Simulation summary

## CH₃CNHCH(ads) on Rh(111)
rev-vdW-DF2 results
remark: this method missed its lab check
formation energy referenced to gas-phase CH₄, NH₃ and H₂: 2.47 eV